Computed values

scheelite-type yttrium vanadate, Ge_V defect, x_Ge = 25% by r²SCAN → net spin moment of the cell 1 μB, largest spin moment on one atom 0.144 μB
trigonal Al4Ga2N3P3 (P3m1, no. 156), Te_P defect (next to 4 Ga), 1 out of 12 by GGA-PBEsol (remark: doubtful) → substitution energy 1.6 eV